First-principles data

compound, symmetry, system, theory, remark, result
cluster of 4 Mn atoms on the bare GaAs(110) surface, -, "lowest-energy structure found, unreacted with the surface", rev-vdW-DF2, the same calculation in r2SCAN+rVV10 missed its lab check; may include a change of the surface itself; an atom lies within the surface; includes a change of depth between the clusters; rests on an intact structure that is metastable against reacting with the surface; the flat form isn't level, energy to detach one atom as an isolated adatom 0.73 eV
the reaction Ni(dmap)2* → Ni(CH3N(CH3)CHCH(CH3)O)(dmap)* + H* on Ni/Si-terminated NiSi(111) precovered with 3.9 CH3 per nm², -, "1.54 nm² cell, dmap: 1-dimethylamino-2-propoxide", rev-vdW-DF2, "this method missed its lab check on clean surfaces' barriers; a bond is so stretched that an adsorbate may be little more than its pieces; the layer rearranges into a higher form than its reference, and a lower one may exist", activation barrier from the adsorbed reactant 2.12 eV
bare Ru(0001), -, "band of the antisymmetric C-H stretch of CH2 bonded to C and Ru (one mode per cell) at the reacting site after the step Pt(MeCp)Me3 → C9H15Pt* + H* (Pt(MeCp)Me3 dissociates at a C-H bond of the ring's methyl), 1.0 nm² cell", PBEsol, not checked against measurements; the product may have lower forms, "infrared intensity (per cell, field normal to the surface) 0.0 km/mol"
gas-phase proton-transfer reaction Sn(CH3)4 + CH3CH2OH → Sn(CH3CH2O)(CH3)3 + CH4, -, -, transition-state theory with Eckart tunneling on ωB97M-V//ωB97X-D3(BJ), this method missed its lab check on rates, "log10 of the reaction probability per collision (100 °C, high-pressure limit) -23.1; log10 of the reaction probability per collision (200 °C, high-pressure limit) -19.4; log10 of the reaction probability per collision (300 °C, high-pressure limit) -16.8; log10 of the reaction probability per collision (400 °C, high-pressure limit) -15.0"
SiO2 on Si0.5Ge0.5(001) strained to Si, -, "Si dangling bond (backed by two Si and one Ge, a centre of the Pb family) near the interface, 0.9 Å into the Si0.5Ge0.5 from interface 1, total charge 0, reaction: Si-H → bare Si + H in a nearby bond", HISS, one path at one site in one model; the products have a lower arrangement; the same calculation in HSE06 missed its lab check, reaction energy (final less initial state) 2.14 eV
Si30B8O72 glass (a borosilicate with cation ratio B:Si = 4:15), -, "reaction B-O + HCl → B-Cl + H-O of one molecule with one B-O bond, arithmetic mean across 3 typical bonds", PBE0-D3(BJ) on r2SCAN+rVV10 geometries, "barely checked against measurements; the glass is a bond-switching model; probably about 0.2 eV too low, to judge by coupled cluster on molecules; at some sites the attacked bond doesn't fully break", transition-state energy (relative to the free gas and the empty glass) 0.96 eV; activation barrier (from the molecule's lowest state beside the bond) 1.08 eV
Ta, P42/mnm, "interstitial H, most stable site, H next to 4 Ta", r2SCAN, -, shortest H-Ta distance 1.94 Å; distance of H from the nearest ideal Ta site 1.89 Å
cubic diamond (carbon), -, "substitutional tungsten (W_C), net spin moment: 1 μB for charge +1, 2 μB for charge 0", r2SCAN, "from an extrapolated curve; such barriers missed their lab check, and real ones can be far lower", classical capture barrier from the configuration-coordinate curves (hole capture at charge 0) 2.35 eV
a Ga vacancy near the interface of SiO2 on the polar faces of Al0.25Ga0.75N, -, "3.2 Å into the Al0.25Ga0.75N from interface 1, the metal face, (0001), of Al0.25Ga0.75N against SiO2, at a site bonded to 4 N", HISS, one site in one model; a broken-symmetry spin state; the same calculation in HSE06 missed its lab check, transition level above valence band of Al0.25Ga0.75N (+1/0) 1.45 eV
HfZrO4 (hafnium zirconate), Pc, "scandium–vacancy complex (Sc_Hf–V_O), O site, CN = 2 Hf + 2 Zr, ⟨d⟩ = 2.19 Å, M = 1 μB (q = 0) and 0 μB (q = -1), metastable geometry for q = 0", r2SCAN, the host also self-traps holes; such energies were too low in their lab check, vertical emission energy if radiative (hole capture at charge -1) 2.45 eV; vertical photoionization energy (hole release from charge 0) 4.12 eV
"(0001) face of hexagonal-phase La2O3 after hydroxylation, with OH at an areal density of 10.0 nm⁻²", -, "surface O atom (bonded to 3 La, and to Al of the adsorbate; 0.8 Å below the adsorbate-free surface's top heavy atom) beside the adsorbed product of the step O-AlMe2* + H2O → O-AlMe(OH)* + CH4 (earlier: AlMe3 monomer binds at O-H and loses Me as CH4), 0.83 nm⁻² coverage", PBEsol ΔSCF on r2SCAN+rVV10 geometries, "its lab check passed, but had no case like this; one of several forms of this termination; the surface is metastable, as it has a lower form; the substrate's O line converged slowly; the product may have lower forms; a little less sure, as it converged slowly", core-level O 1s binding-energy shift (relative to the substrate's own line) 0.69 eV
clean AlN(10-10) surface, -, "ordered monolayer of the phosphonic acid C12H27O3P (R-PO(OH)2 → RPO3H* + H*, R = dodecyl, H* on a surface anion), 3.24 molecules per square nanometre, with 1 in the computational cell", BEEF-vdW on rev-vdW-DF2 geometries, "this kind of calculation missed its lab check; such changes were mostly too negative; protons moved, so the layer isn't quite the equation's product", "change in work function on coating (the step in the vacuum level, with no band bending) 0.82 eV"